1. chalcopyrite AgInSe2 (space group I-42d): r²SCAN energy required to release solid Se 0.78 eV per atom, mass fraction released as Se in the first step 20.7 %
2. Li7SbTe2 (space group Cmcm): r2SCAN+rVV10 cell volume per atom 20.6 Å3/atom